compound  system  method  remark  result
Ti at the coincidence interface of Mo(110) with Ti-terminated TiN(111)  interfacial solute density of one atom per 0.98 nm², 14:13 surface cells in coincidence at 0.8°, TiN side strained by 0.2% and -2.7%  DFT-PBEsol  not checked against measurements; an idealized interface, with no sites tried inside the TiN  impurity segregation energy from substitutional solution in bulk molybdenum, energetically most favourable site (negative if bound) 0.14 eV
Ge-Si bond oxidation in an aqueous medium with HO2⁻ as the oxidant (SiGe represented by a Ge(SiH3)(OH)2-SiH3 cluster)  2 additional explicit water molecules, 1 M etchant, stepwise oxidation  ωB97M-V/C-PCM//B3LYP-D4  this method missed its lab check; the change with temperature is unreliable; another path, with a much lower barrier, may be taken instead; ωB97M-V's barriers for Ge and SiGe are far above those from measured etch rates  log10(k_Eyring/s⁻¹) per bond at 80 °C with 1 mol/L etchant 6.4